Computed values

| compound | case | functional | remark | result |
|---|---|---|---|---|
| gaseous AuMe2(PMe3) | name: dimethyl(trimethylphosphine)gold | r2SCAN-D4//ωB97X-D3(BJ) | not checked against measurements | vertical ionization potential 6.20 eV; adiabatic ionisation energy 5.82 eV; EA (vertical) 0.35 eV; adiabatic electron affinity (optimised anion fragmented but still loosely held together) 1.73 eV; vertical electron detachment energy of the weakly bound anionic fragment complex 3.34 eV |
| gaseous In(NH2)2 | name: diamidoindium | CCSD(T)//ωB97X-D3(BJ) | not checked against measurements | vertical ionization potential 7.58 eV; adiabatic ionisation energy 6.69 eV; EA (vertical) 1.45 eV; electron affinity E(optimized neutral) − E(optimized anion) 1.88 eV; vertical detachment energy of the anion 2.15 eV |
| gaseous RhH(CO)2 | name: dicarbonylhydridorhodium | PBE0-D3(BJ)//ωB97X-D3(BJ) | not checked against measurements | vertical ionization potential 8.26 eV; adiabatic ionisation energy 8.07 eV; EA (vertical) 1.00 eV; electron affinity E(optimized neutral) − E(optimized anion) 1.26 eV; vertical detachment energy of the anion 1.88 eV |
| gaseous Sn(vinyl)2 | name: divinyltin | r2SCAN-D4//ωB97X-D3(BJ) | not checked against measurements | vertical ionization potential 7.93 eV; adiabatic ionisation energy 7.59 eV; EA (vertical) 1.08 eV; electron affinity E(optimized neutral) − E(optimized anion) 1.24 eV; vertical detachment energy of the anion 1.21 eV |
| gaseous C2F | name: fluoroethynyl radical | r2SCAN-D4//ωB97X-D3(BJ) | not checked against measurements | vertical ionization potential 11.20 eV; EA (vertical) 2.85 eV; vertical detachment energy of the anion 3.29 eV |
| gaseous HCOCl | name: formyl chloride | PBE0-D3(BJ)//ωB97X-D3(BJ) | - | vertical ionization potential 11.51 eV; adiabatic ionisation energy 11.25 eV |
| gaseous TiCpCl2 | name: dichloro(cyclopentadienyl)titanium | CCSD(T)//ωB97X-D3(BJ) | not checked against measurements | vertical ionization potential 7.73 eV; adiabatic ionisation energy 7.63 eV; EA (vertical) 1.03 eV; electron affinity E(optimized neutral) − E(optimized anion) 1.33 eV; vertical detachment energy of the anion 1.65 eV |
| gaseous SiCl2(OSiMe3) | name: dichloro(trimethylsiloxo)silicon | PBE0-D3(BJ)//ωB97X-D3(BJ) | not checked against measurements | vertical ionization potential 8.65 eV; adiabatic ionisation energy 7.03 eV; EA (vertical) 1.31 eV; electron affinity E(optimized neutral) − E(optimized anion) 2.39 eV; vertical detachment energy of the anion 3.40 eV |
| gaseous Mg(OH)(OMe) | name: hydroxo(methoxo)magnesium | ωB97M-V//ωB97X-D3(BJ) | not checked against measurements | vertical ionization potential 9.69 eV; adiabatic ionisation energy 9.22 eV; electron affinity E(optimized neutral) − E(optimized anion) 0.23 eV; vertical detachment energy of the anion 0.82 eV |
| gaseous Ni(OMe)2 | name: dimethoxonickel | B2GP-PLYP-D3(BJ)//ωB97X-D3(BJ) | not checked against measurements | vertical ionization potential 9.73 eV |
| gaseous B(PH3) | name: (phosphine)boron | PBE0-D3(BJ)//ωB97X-D3(BJ) | not checked against measurements; a ground state's spin is unsure | vertical ionization potential 7.26 eV; adiabatic ionisation energy 7.01 eV; EA (vertical) 0.51 eV; electron affinity E(optimized neutral) − E(optimized anion) 0.87 eV |
| gaseous GaClI | name: chloroiodogallium | B2GP-PLYP-D3(BJ)//ωB97X-D3(BJ) | not checked against measurements | vertical ionization potential 8.61 eV; adiabatic ionisation energy 7.67 eV; electron affinity E(optimized neutral) − E(optimized anion) 3.06 eV |